DFT results

* lead manganite (Pnma): r2SCAN total magnetic moment per atom 0.0 Bohr magnetons per atom
* calcium carbide (P3$_1$21): evGW0 computed band gap 5.0 eV
* sodium cyanate (Pmn2$_1$): DD-r2SCANH computed band gap 9.0 eV
* WBO$_3$ (R$\bar{3}$c), face: (1 0 4): a search for surface states (r2SCAN) computed energy range of the band gap covered by surface states 0.53 eV, computed extent of occupied surface states into the band gap 0.00 eV, computed extent of unoccupied surface states into the band gap 0.53 eV
* MnSbF8 (P21): r2SCAN+U+rVV10 formation energy per atom -2.6 eV/atom
* Cu3Mo2Cl9 (P1): r2SCAN+rVV10 total magnetic moment per atom 0.0 Bohr magnetons per atom
* BiBaLi (P6$_3$/mmc): r2SCAN atomic volume 34 Å³/atom
* AlNaSiO$_4$ (Pca2$_1$): r2SCAN computed minimum direct band gap 5.41 eV
* BiCaO$_2$Br (I4mm): r2SCAN+rVV10 electron effective mass m* 0.40 m0
* PdLiP (P$\bar{3}$m1): r2SCAN atomic volume 14 Å³/atom
* BiMnO3 (C2/c): r2SCAN+U atomic volume 12 Å³/atom
* Mg2HfZrN4 (Imma): r2SCAN formation energy per atom -1.6 eV/atom
* TlCaI2Br (Cmcm): vdW-DF-cx formation energy per atom -1.4 eV/atom
* Sr4Ta2O9 (P321): HSE06 formation energy per atom -3.1 eV/atom
* GaPt$_2$Lu (Cmcm): r2SCAN formation energy per atom -1.1 eV/atom
* Mg$_3$La (Pm$\bar{3}$m): r2SCAN density 3.11 g/cm3, ΔE vs. competing phases 125 meV per atom, E$_{coh}$ 2.29 eV/atom, D(E$_F$) 1.13 per eV per atom
* Ga$_2$Co$_3$Ge (Cmmm): r2SCAN largest local moment 1.37 μ_B, magnetisation μ$_{0M}$ 0.00 T, abs(P(E$_F$)) 0.0 %, min(E$_{non}$-FM) − E$_{FM}$ -22 meV per magnetic atom
* SnCuCl$_3$ (R3c): r2SCAN+rVV10 formation energy per atom -0.9 eV/atom
* rock-salt lanthanum monotelluride (Fm$\bar{3}$m): the RPA on formation and cohesion (on PBEsol's orbitals) formation energy in the random phase approximation -1.66 eV/atom; vs lab value: formation enthalpy -279.2 kJ/mol (298 K, Knudsen effusion mass spectrometry)
* Ni$_2$HfSi$_3$ (I4/mmm): r2SCAN shear modulus G 103.1 GPa, elastic modulus 259 GPa
* FeTiB$_4$ (P6/mmm): r2SCAN density 5.09 g/cm3, ΔE vs. competing phases 88 meV per atom, E$_{coh}$ 6.24 eV/atom, D(E$_F$) 0.23 per eV per atom
* PtBa (P6$_3$/mmc): PBE formation energy per atom -0.8 eV/atom
* BaTiSe3 (Cmc21): r2SCAN atomic volume 26 Å³/atom
* sulfur tetrachloride (P2$_1$/m): r2SCAN+D4 density 2.14 g/cm3, ΔE vs. competing phases 28 meV per atom
* cubic cesium strontium chloride: HSE06 computed band gap 6.3 eV
* CoFeKP$_2$ (I$\bar{4}$m2): r2SCAN atomic volume 18 Å³/atom
* Zr$_3$LuTlS$_8$ (P$\bar{3}$m1): r2SCAN+rVV10 shear modulus G 17 GPa, elastic modulus 43 GPa
* ZnCdMg$_2$S$_4$ (Pm): HSEsol computed band gap 3.2 eV
* beryllium aluminate (Fd$\bar{3}$m): r2SCAN computed band gap 7.6 eV; vs lab value: BeAl2O4 (chrysoberyl, Pnma): band gap 9.0 eV (single crystal)
* tellurium (P6/mmm): PBE total magnetic moment per atom 0.0 Bohr magnetons per atom
* ZrEuS$_3$ (Pnma): r2SCAN total magnetic moment per atom 0.0 Bohr magnetons per atom
* cubic SnRuMn$_2$ (F$\bar{4}$3m): r2SCAN formation energy per atom -0.1 eV/atom